* Ba2Nb2O7 [C2/m], external pressure of 12 GPa: BEEF-vdW atomic volume 14.9 Å^3/atom
* Zn4N [Pm-3m]: r²SCAN atomic volume 13.9 Å^3/atom
* In2Ga3Al2As7 [R3m]: PBEsol atomic volume 24.2 Å^3/atom
* Ag2Te2Se [C2/m]: HISS atomic volume 26.2 Å^3/atom